Calculated properties

Within PBE0-D3(BJ), gaseous CoCl2(AsH3) is found to have an energy of the broken-symmetry doublet relative to the quartet of 69.0 kJ/mol.